DFT results

compound	space group	system	experiment	functional	elastic shear modulus [GPa]	Young's modulus of elasticity [GPa]
NaTi2Ta4Bi2	I4/mmm, tetragonal	-	-	r2SCAN meta-GGA	30	79
LaAc2GaN3	R-3m, rhombohedral	-	-	r2SCAN meta-GGA	30	82
Rb3Li3Zn3TeS5	Imm2, orthorhombic	-	-	r²SCAN+rVV10	21	52
Ba4Lu2ScHO7I2	I4mm, tetragonal	-	-	r2SCAN meta-GGA	27	65
In4GeS8	F-43m, cubic	-	-	r2SCAN meta-GGA	14	39
C5H6O2N2	Ibam, orthorhombic	-	-	r²SCAN+rVV10	8	22
In2Ta3S6	R32	-	-	r²SCAN+rVV10	32	75
Tl3ReO5	P2_1, monoclinic	-	-	r2SCAN meta-GGA	8	21
vanadium monoboride	Pnma, orthorhombic	spin-restricted	-	r2SCAN meta-GGA	251	582
GeV2O6	P-1, triclinic	-	-	r²SCAN+U	70	182
KLu2Sc3Ir4Au2	P4/mmm, tetragonal	-	-	DFT (PBEsol)	45	118
CuBe4AlO6	R-3m, rhombohedral	-	-	r²SCAN+U	125	314
BaLaInSiO6	F-43m, cubic	-	-	r2SCAN meta-GGA	59	160
NaLiCuAl4Si2	I4mm, tetragonal	-	-	r2SCAN meta-GGA	31	78
GdSc3S6	P2_1/m, monoclinic	-	-	r2SCAN meta-GGA	41	106
ZrNi4As2	P42/mnm	-	-	r2SCAN meta-GGA	72	192
HgMnTe3O12	P2, monoclinic	-	-	r2SCAN meta-GGA	25	67
Rb2ScAl9C2Se12	P-4m2, tetragonal	-	-	r2SCAN meta-GGA	39	98
PbIn2S4	Pnma	-	-	r²SCAN+rVV10	29	77
K2LiGdH6	Fm-3m, cubic	-	-	r²SCAN+rVV10	14	35
Fe3Ni4Al8	Pm-3m, cubic	-	-	r2SCAN meta-GGA	96	235
Fe2Ni3Al	C2/m, monoclinic	-	-	r2SCAN meta-GGA	72	190
CuAlSn2P4	Pmn2_1, orthorhombic	-	-	r²SCAN+rVV10	45	114
Lu2Co2Ga	Immm, orthorhombic	-	-	DFT (PBEsol)	45	121
Zn2SeS	R3m	-	-	r2SCAN meta-GGA	33	85
Y3Ru2ZnN	Fd-3m, cubic	-	-	r2SCAN meta-GGA	67	170
Ge(SeO3)(TeO3)	P2_13, cubic	-	-	r²SCAN+rVV10	41	101
Hf14Ge3N12	P-6m2, hexagonal	-	-	r2SCAN meta-GGA	124	315
Pb2ZrO4	P4_2/mbc, tetragonal	-	-	r2SCAN meta-GGA	15	40
Si2O3S2	C2/c, monoclinic	-	-	r2SCAN meta-GGA	25	57
Rh6ZnAl5	Immm, orthorhombic	-	-	r2SCAN meta-GGA	119	300
silicon carbide	Pmc2_1, orthorhombic	-	SiC (α, P63mc): shear modulus = 165 GPa, Young's modulus = 400 GPa (ceramic, sintered)	r2SCAN meta-GGA	194	451